With HSE06, we obtain for interstitial H in amorphous In-Ga-Zn oxide (In:Ga:Zn = 3:1:1) (168-atom sample no. 5, Fermi level at the conduction band minimum, against ½H2) (remark: a learned potential made the glass; not checked against measurements; includes a lasting rearrangement of the glass) a formation energy of the charge -1 defect at its most stable site as an OH group with two electrons trapped alongside of -0.07 eV.

With r2SCAN+rVV10, we obtain for polar orthorhombic (Pca21) Hf0.5Zr0.5O2 with Pb on 3.12% of the cation sites and compensating vacancies on 1.56% of the O sites (stress-free, one quasi-random Zr16Hf15PbO63 cell, uniform polarization reversal with oxygen crossing the cation planes, through Pbcm) a volume per cation site at the transition state of 32.87 Å^3 and a calculated Eg (at the transition state) of 3.5 eV.

With PW6B95-D3(BJ)//ωB97X-D3(BJ), we obtain for the gas-phase silylation RhCl(PF3)2 + SiH4 → Rh(SiH3)(PF3)2 + HCl (remark: not checked against measurements; the saddle lies below the separated products) an activation enthalpy at 298 K relative to the separated reactants on the singlet surface of 7.3 kJ/mol.

Calculations on the gas-phase dissociative ionization e⁻ + Ir(NMe2)3 → Ir(NMe2)2⁺ + NMe2 + 2 e⁻ with PBE0-D3(BJ)//ωB97X-D3(BJ) (remark: not checked against measurements; a ground state's spin is unsure) yield a reaction threshold energy from thermochemistry at 0 K of 9.92 eV.

Calculations on the (0001) lamella of four cubic-stacked layers in InAs [P6_3mc] (for the two interfaces together) with HSE06 on r2SCAN geometries yield a fault-induced potential step ΔV (electron potential energy), crossing towards the cation face of -0.050 eV.

Calculations on an H atom (neighbours Zn at 1.74 Å (which has 3 O), In at 1.89 Å (4 O); nearest O at 2.75 and 2.80 Å) at an O vacancy holding two H (charge +2; as one H on metal and a hydroxyl; the missing O was bonded to 2 In, 1 Ga and 1 Zn; nearest metals In at 2.0 Å, Zn at 2.1 Å, Ga at 2.3 Å, In at 2.8 Å and Zn at 3.2 Å) in amorphous InGaZnO4 with LAK on r2SCAN geometries (remark: such values missed their lab check, which had only other elements; a learned potential made the glass) yield a ²H quadrupole coupling constant C_Q of 0.049 MHz and an electric field gradient asymmetry parameter of 0.49.

With LAK ΔSCF on r2SCAN geometries, we obtain for a Zn atom (neighbours O at 1.97, 1.99 and 2.03 Å; H at 1.59 Å; nearest metal Zn at 2.75 Å; 1.59 Å from the defect) at an O vacancy holding one H (charge -1; as H on metal; the missing O was bonded to 1 In and 3 Zn; nearest metals Zn at 1.5 Å, Zn at 1.7 Å, Zn at 1.8 Å, Zn at 2.6 Å and Zn at 2.9 Å) in amorphous In-Zn-O with In:Zn = 1:3 (remark: not checked against measurements; a learned potential made the glass; metals trap two of the electrons, and in HSE06 such forms are almost never as stable as charge +1; without the cell's charged background, about 0.2 eV higher per unit of positive charge) a Zn 2p binding energy relative to the average for zinc in the defect-free film of -0.12 eV.

Calculations on the gas-phase dissociative electron attachment e⁻ + MoO(OEt) → MoO + OEt⁻ with PBE0-D3(BJ)//ωB97X-D3(BJ) (remark: not checked against measurements) yield a reaction threshold energy from thermochemistry at 0 K of 2.86 eV.

Calculations on tetrakis(dimethylamido)zirconium adsorbed on a full inhibitor layer of bis(dimethylamino)dimethylsilane (bound by SiMe2(NMe2)2 + H* → SiC4H12N* + C2H7N; 2.3 per nm²) on hydroxylated m-ZrO2(-111) surface (4.5 bridging OH/nm²) (in-plane cell area 1.33 nm²) with optB88-vdW//r2SCAN+rVV10 (remark: not checked against measurements; the reference layer relaxed to a lower form) yield a molecular adsorption energy (negative if bound) of -0.82 eV.

With RPBE on r2SCAN+rVV10 geometries, we obtain for a shorted GaN thin-film capacitor (wurtzite structure, (0001) orientation) with TiB2(0001) electrodes terminated by boron (8 cation layers, AlB2-type TiB2 pseudomorphic to the film, single ferroelectric domain, abrupt junctions) (remark: the same calculation in r2SCAN+rVV10 missed its lab check; the electrode is strained by up to 5.2%; carriers spilled into the film in r2SCAN+rVV10, so barriers and fields reflect a pinned band edge, not the interface; includes any change in the interface's bonding) an n-type Schottky barrier for P away from the electrode relative to P toward it of -1.36 eV.

With PBEsol at r2SCAN's lattice, we obtain for the F_O defect in α-quartz SiO2 (defect charge +1, C1 point symmetry) a ⟨d(F–Si)⟩ over 2 Si neighbors of the defect F of 1.765 angstrom.

With LDA, we obtain for polar orthorhombic Hf0.75Zr0.25O2 (space group 29) with cation-site Sr at 3.12% and compensating O vacancies on 1.56% of the O sublattice (fully relaxed, one Hf23Zr8SrO63 special quasirandom structure (SQS), single-domain, x_1 along the long axis and x_3 along P, with P referenced to fluorite) (remark: not checked against measurements) a piezoelectric charge coefficient (d33) of -3.0 pm/V, a piezoelectric charge coefficient (d31) of -0.7 pm/V, a piezoelectric charge coefficient (d32) of -2.8 pm/V, a piezoelectric charge coefficient (d15) of -1.6 pm/V, a piezoelectric charge coefficient (d24) of 7.2 pm/V and an effective thin-film piezoelectric constant d33,f, clamped in plane, along c of -4.16 pm/V.

Calculations on a slab model of the orthorhombic Pca21 HfO2 (001) surface (free-standing, 6 cation layers) (polar axis c, 1×2 cell, with 2 × (OH⁻ added on the positive face and H⁺ added on the negative face), doped with 1 Al for Hf and 1 interstitial H per 52 Å² cell, dopants in the middle layers) with PBEsol on r2SCAN+rVV10 geometries (remark: not checked against measurements; sensitive to the arrangement of H; its sign can depend on which middle layer the dopants took) yield a ΔE_vac(doped) − ΔE_vac(undoped) with ΔE_vac taken as positive minus negative polar face of 0.08 eV.

Calculations on the gas-phase reaction Rh(thd)3 → Rh(thd)2 + thd (thd: 2,2,6,6-tetramethyl-3,5-heptanedionato) with ωB97M(2)//PBE0-D3(BJ) (remark: not checked against measurements) yield a bond dissociation enthalpy at 298 K of 335.6 kJ/mol.

Calculations on Ge on La's site in hexagonal La2O3 [P-3m1] with r2SCAN with HSE06 band edges (remark: r2SCAN misplaces the host's 4f levels; the host's gap may be too narrow; this method missed its lab check) yield a (+/-) thermodynamic transition level above the valence band edge of 3.24 eV and a (+/-) thermodynamic transition level below the conduction band edge of 2.05 eV.

Calculations on the etch step (*N)2(*NH)Si(OCH3) + HF(g) → (*N)2SiF(OCH3)···*NH2 (HF adding across the Si-N back bond (to *NH)) on β-Si3N4(0001) (NH2: 6.0 nm⁻², NH: 6.0 nm⁻²) (A_cell = 1.50 nm²) with HSE06-D3(BJ)//r2SCAN+rVV10 with a CCSD(T) cluster correction (remark: not checked against measurements) yield a binding energy of the reactant to the surface (negative if bound) of -0.69 eV and an energy of the product state with respect to the non-interacting reactants of 0.52 eV.

With HSE06 (relaxed in HSE06), we obtain for nitrogen substituting for oxygen in amorphous indium gallium oxide with In:Ga = 2:1 (O site with Ga–O = 1.81 Å and In–O = 2.14, 2.28 Å before defect formation) (remark: a learned potential made the glass; not checked against measurements, and a related check on crystals missed; the RPA puts such levels lower in energy; one site in one model) a (+/-) thermodynamic transition level below the conduction band edge of 0.65 eV.

With PBEsol, we obtain for the P21/c monoclinic phase of HfO2 with Ti dopants occupying 9.38% of cation sites (unstressed, disorder represented by a single Hf29Ti3O64 quasirandom cell) (remark: not checked against measurements) a mean electronic dielectric constant of 5.16.

Calculations on single Ti adatom on a freestanding 1T-PtS2 monolayer with HSE06 (remark: the same atoms are lower as another defect; one charge is never the lowest in HSE06 (negative U); such values missed their lab check) yield a (+/0) thermodynamic transition level above the valence band edge of 0.48 eV, a (+/0) thermodynamic transition level below the conduction band edge of 2.21 eV and a defect level ε(+1/0) with respect to the vacuum level of -6.54 eV.

Calculations on the reaction ring-C6* → chain-C6* on Rh(111) (chain-C6: a chain of bare carbon atoms, ring-C6: a ring of bare carbon atoms) with rev-vdW-DF2 yield a length of the breaking C-C bond at the TS of 2.21 angstrom, a modulus of the imaginary harmonic frequency of the transition structure on a rigid slab of 460 1/cm, a q_Bader(ads) at the TS of -1.03 e and a ZPE(TS) − ZPE(reactant state) of -0.08 eV.

With PBE0-D3(BJ)//ωB97X-D3(BJ), we obtain for gaseous Nb(NtBu)Br2 (name: dibromo(tert-butylimido)niobium) (remark: not checked against measurements) a vertical IP of 7.85 eV, an ionization energy (adiabatic) of 7.43 eV, an electron affinity (vertical) of 1.41 eV, an adiabatic electron affinity of 1.79 eV and an E(neutral) − E(anion) at the anion's equilibrium geometry of 2.01 eV.

With rev-vdW-DF2//r2SCAN+rVV10, we obtain for the reaction Pb* + 2 F* → Pb vacancy + PbF2(g) at a top Pb atom (originally bonded to 7 F) on (111) surface of β-PbF2 (1.35 nm² slab cell) (remark: not checked against measurements; the vacancy's form may be peculiar to r2SCAN+rVV10) an etch product desorption energy of 3.33 eV.

Calculations on (0001) cleavage through a layer of substitutional S on Ru sites in Ru [P6_3/mmc] (3.95 S atoms/nm² (1 per 4 primitive surface cells), charge-neutral supercell, cleaved between atomic layers 2.13 Å apart) with r2SCAN+rVV10 on r2SCAN geometries (remark: not checked against measurements) yield a relaxed work of separation W_sep (both surfaces combined) of 4.98 J/m2.

Calculations on the Sc_Ga-V_Ga associate in GaN (at the global minimum of its migration energy profile) with HSE06 (remark: a rival form or path lies close; not checked against measurements) yield a lowest of the three principal elastic dipole components, charge -3, Fermi level pinned to the VBM (positive = lattice dilation) of 9.4 eV, a second-largest principal value of the elastic dipole tensor Pij at q = -3 with the Fermi level at the valence band edge (positive sign for expansion) of 13.6 eV and a maximum principal elastic dipole, charge -3, EF − E_VBM = 0 (positive for expansion) of 13.8 eV.

With a mean-field microkinetic model on RPBE//rev-vdW-DF2 (worse than guessing on published processes), we obtain for thermal ALD of MoSi2 on Si-terminated tetragonal MoSi2(112) from MoH2Cp2, then SiH3N(CH3)2 (doses: 10 Pa for 2 s then 100 Pa for 10 s, with 5 s purges) (remark: this model missed its lab check; growth from the precursor alone may be false; the model has no sink for the precursor's carbon, so any that stays limits growth; saturation is unsure, as dense layers rebuild the surface; no growth of MoSi2; that may be false, as this functional puts deposition too far uphill) a net Mo loading per cycle at T = 100 °C of 0.00 atoms/nm², a net Si loading per cycle at T = 100 °C of 0.00 atoms/nm², a net Mo loading per cycle at T = 200 °C of 0.00 atoms/nm², a net Si loading per cycle at T = 200 °C of 0.00 atoms/nm², a net Mo loading per cycle at T = 300 °C of 0.00 atoms/nm² and a net Si loading per cycle at T = 300 °C of 0.00 atoms/nm².

Calculations on the initial uptake of tetrakis(dimethylamido)zirconium with no inhibitor on bare TiN(100) versus hydroxylated monoclinic ZrO2(-111), with 4.5 bridging OH per nm² (precursor at 10 Pa) with transition-state theory on r2SCAN+rVV10 (no better than guessing on published processes) (remark: this method missed its lab check on sticking probabilities; first steps on ideal surfaces, not a film's selectivity; this approach missed its lab check on selectivity; uptake on TiN(100) may be too high; uptake on ZrO2 may be too high) yield a lg of the uptake rate on TiN(100) relative to that on ZrO2, at 150 °C of 0.0, a lg of the uptake rate on TiN(100) relative to that on ZrO2, at 250 °C of 0.0 and a lg of the uptake rate on TiN(100) relative to that on ZrO2, at 350 °C of 0.0.

Calculations on the Co_i defect in m-HfO2 (global-minimum configuration found for each charge state) with DD-r2SCAN (remark: the supercell may bias an open shell's anisotropy; not checked against measurements) yield a lowest of the three principal elastic dipole components, charge +3, Fermi level pinned to the VBM (positive = lattice dilation) of 0.2 eV, a second-largest principal value of the elastic dipole tensor Pij at q = +3 with the Fermi level at the valence band edge (positive sign for expansion) of 9.8 eV and a maximum principal elastic dipole, charge +3, EF − E_VBM = 0 (positive for expansion) of 16.9 eV.

With r²SCAN, we obtain for a surface Si vacancy on Si-terminated RhSi(011) (MnP structure) (unreconstructed surface, lowest-energy termination) (remark: this method missed its lab check on pure metals' adatoms) a migration energy barrier in the [100] direction of 2.44 eV, an effective diffusion barrier along [100], formation energy plus migration barrier, stoichiometric crystal at 300 °C of 3.76 eV, a barrier height for migration crosswise to [100] of 1.59 eV and an Ea of diffusion ⊥ [100], formation energy included, stoichiometric crystal at 300 °C of 2.91 eV.

With RPBE, we obtain for the Σ53 (6-41)[11-2] symmetric tilt grain boundary in bcc W (remark: not checked against measurements) a work of separation of the interface of 4.24 J/m2.

With r²SCAN, we obtain for Mg at the Σ3 (111)[1-10] symmetric tilt grain boundary of bcc Mo (0.69 nm² per solute atom) (remark: only its sign was checked against measurements) a change in ideal work of separation per segregant atom, Rice-Wang thermodynamic model, segregant at its most favourable site on either fracture surface (negative if embrittling) of -1.14 eV and a work of separation with solute minus that without, per area (solute at the most stable site of either fracture surface) of -0.27 J/m2.

With RPBE ΔSCF on r2SCAN+rVV10 geometries, we obtain for a Ge atom (bonded to 2 O and N) of gaseous bis(1-dimethylamino-2-methyl-2-propoxo)germanium (Ge(dmamp)2) (isolated molecule) (remark: a 3p hole stands in for the 3d one) a Ge 3d5/2 CEBE (vs. vacuum, calibrated to one measured line) of 34.68 eV and a ΔEB(Ge 3d5/2) relative to Ge bound to 4 H in GeH4(g) of -2.17 eV.

With HISS, we obtain for a Ga dangling bond (backed by three N) near the interface of SiO2 on the polar faces of Al0.25Ga0.75N (0.6 Å into the Al0.25Ga0.75N from interface 1, the metal face, (0001), of Al0.25Ga0.75N against SiO2, total charge 0, reaction: Ga• + HF → Ga-F + H) (remark: one path at one site in one model; the released atom ends up bonded, not free; an end point may not be fully relaxed; the start is hardly a minimum; not checked against measurements) a formation energy of the initial state from the neutral dangling bond and gas-phase HF of -0.49 eV.